Simulation summary

r²SCAN-D4/SMD//B3LYP-D4 predicts that the aqueous cleavage of the Zn-Te bond of Zn(OH)(H2O)2-TeH (a cluster model of ZnTe) by acid hydrolysis with H3O⁺ (3 further explicit waters, etchant at 1 mol/L, hydrolysis) (remark: this method missed its lab check; the metal has fewer neighbors than in many solids, so may react far more easily than its film; the metal may hold too few waters; ωB97M-V's barriers on metals are below measured ones) has an activation free energy at 25 °C (largest rise from the reactants or any earlier minimum) of 43.7 kJ mol⁻¹ and a log10 of the pseudo-first-order Eyring rate constant per bond in s⁻¹ at 25 °C and 1 mol/L etchant of 5.1. LC-ωPBE-D3(BJ)/SMD//B3LYP-D4 gives the aqueous cleavage of the Ge-Si bond of Ge(OH)-Si at a corner of a ten-atom cage cut from silicon and capped with H, as on a (111) face, with Si elsewhere (a cluster model of SiGe) by OH⁻ (3 further explicit waters, etchant at 1 mol/L, an alternative to the lowest path found, associative path) (remark: this method missed its lab check; ωB97M-V's barriers for Ge and SiGe are far above those from measured etch rates) an activation free energy at 25 °C (largest rise from the reactants or any earlier minimum) of 117.4 kJ mol⁻¹.